crystal  space group  functional  calculated min. direct gap [eV]
Ba3As2  P-3m1  r²SCAN+rVV10  0.65
tetragonal PdLa$_{2}$O$_{4}$  P4/ncc, No. 130  r2SCAN  1.93